## α-aluminum oxide, defect pair of La incorporated on the Al sublattice and Ga incorporated on the Al sublattice, charge -1, spin 1/2, about C1 symmetry, nucleus: O with 3 Al at 1.82 to 1.94 Å, 1 Ga at 2.13 Å and 1 La at 2.80 Å, 2.13 Å from the atom with the most spin
PBEsol on HSE06 geometries results
remark: this charge is never the stable one
¹⁷O A_iso: -163 MHz
anisotropic part b of the ¹⁷O hyperfine interaction (A∥ = a_iso + 2b): -15.6 MHz
e²qQ/h for ¹⁷O: 1.87 MHz
integrated spin magnetization in the atom's Voronoi volume: 0.114 electrons

## monoclinic ZrO2 (space group P21/c), N on O's site next to Ta on Zr's site, charge -1, spin 1/2, on the O site with 4 Zr at a mean 2.21 Å, about C1 symmetry, nucleus: O with 1 Ta at 2.13 Å and 3 Zr at 2.19 to 2.28 Å, 2.13 Å from the atom with the most spin
PBEsol on HSE06 geometries results
¹⁷O A_iso: 2.10 MHz
anisotropic part b of the ¹⁷O hyperfine interaction (A∥ = a_iso + 2b): -3.92 MHz
e²qQ/h for ¹⁷O: -0.95 MHz
integrated spin magnetization in the atom's Voronoi volume: 0.047 electrons

## HfO2 (space group Pca21), F on O's site next to Ti on Hf's site, charge 0, spin 1/2, on the O site with 3 Hf at a mean 2.10 Å, about C1 symmetry, nucleus: O with 2 Hf at 2.01 to 2.09 Å and 1 Ti at 2.12 Å, 2.12 Å from the atom with the most spin
DD-PBE0 on HSE06 geometries results
remark: the electron may be partly the host's own
¹⁷O A_iso: 2.40 MHz
anisotropic part b of the ¹⁷O hyperfine interaction (A∥ = a_iso + 2b): -2.04 MHz
e²qQ/h for ¹⁷O: 1.80 MHz
integrated spin magnetization in the atom's Voronoi volume: 0.016 electrons